With HISS, we obtain for a (110) film of Cr4Al (about 9 Å thick ({310} on the underlying cubic axes)) a calculated band gap of 0.00 eV.